First-principles data

PET-MAD-S 1.6 (machine-learned potential) run on YGaN2 (#166) finished: bulk modulus B0 = 184 GPa
PET-MAD-S 1.6 (machine-learned potential) run on HfTi3Si8 (#21) finished: bulk modulus B0 = 130 GPa
PET-OMAD-S (machine-learned potential) run on TiWSiGe (#25) finished: bulk modulus B0 = 172 GPa
PET-OMAD-S (machine-learned potential) run on In3GaSb4 (#160) finished: bulk modulus B0 = 42 GPa
GGA-PBEsol run on wolframite-type ScNbO4 (P2/c) finished: bulk modulus B0 = 175 GPa
GGA-PBEsol run on Sc6GaN7 (#12) finished: bulk modulus B0 = 213 GPa
GGA-PBEsol run on HfGeSi4N8 (#6) finished: bulk modulus B0 = 199 GPa
MACE-MPA-0+D3(BJ) (machine-learned potential) run on ZnGaAlO4 (#74) finished: bulk modulus B0 = 187 GPa
PET-OMAD-S+D3(BJ) (machine-learned potential) run on In3GaTe2Se2 (#156) finished: bulk modulus B0 = 34 GPa
GGA-PBEsol run on BaCl2 (P-62m) finished: bulk modulus B0 = 38 GPa; vs experiment: BaCl2 (Pnma): bulk modulus = 47.2 GPa
PET-OMat-S (machine-learned potential) run on Y2Pt2SiTe (#160) finished: bulk modulus B0 = 87 GPa
GGA-PBEsol run on CaTe (#194) finished: bulk modulus B0 = 31 GPa; vs experiment: CaTe (rocksalt, Fm-3m): bulk modulus = 41.8 GPa
PET-OMat-S (machine-learned potential) run on In5GaP6 (Pm) finished: bulk modulus B0 = 61 GPa
PET-MAD-S 1.6 (machine-learned potential) run on TaSiC2 (#186) finished: bulk modulus B0 = 207 GPa
MACE-MPA-0 (machine-learned potential) run on BaCd3Te4 (#221) finished: bulk modulus B0 = 35 GPa
GGA-PBEsol run on silver subfluoride (Ag2F) finished: bulk modulus B0 = 114 GPa